Simulation summary

Formula & Space group & Case & Functional & Lowest optical-branch frequency at the BZ center (negative for an imaginary mode) [cm⁻¹] \\
\hline
Li2MgGeTe4 & I-4 & - & LDA & 30.64 \\
LaPtGe3 & I4mm & -1.5% uniaxial strain along [001] & PBEsol & 78.48 \\